DFT results

DFT (r2SCAN) run on Mg on Ga's site with added H near the interface of amorphous SiO2 on amorphous InGaZnO4 (model 2), 3.9 Å into the amorphous InGaZnO4 from interface 1 (remark: one site in one model; a metastable level in HSE06; the glass itself may hold the carrier; the same calculation in HSE06 missed its lab check) finished: +2/+1 CTL referenced to the VBM of amorphous InGaZnO₄ = 0.46 eV
hybrid DFT (HSE06) run on substitutional N on an O site with added H near the amorphous Al₂O₃/amorphous InGaZnO₄ interface, d_int = 2.5 Å (in a-InGaZnO₄, from interface #1) (remark: one site in one model; a metastable level; the glass itself may hold the carrier; the passivant doesn't stay bonded at the defect; includes a wider rearrangement of the stack; its depth differs with its charge; this method missed its lab check) finished: +4/+3 CTL referenced to the VBM of amorphous InGaZnO₄ = 2.16 eV
TASK run on an O vacancy with added 2 H near the interface of amorphous HfO2 on amorphous InGaZnO4, 6.3 Å into the amorphous InGaZnO4 from interface 1 (remark: one site in one model; a metastable level in HSE06; the glass itself may hold the carrier; the passivant doesn't stay bonded at the defect; includes a wider rearrangement of the stack; the same calculation in HSE06 missed its lab check) finished: +3/+2 CTL referenced to the VBM of amorphous InGaZnO₄ = 0.33 eV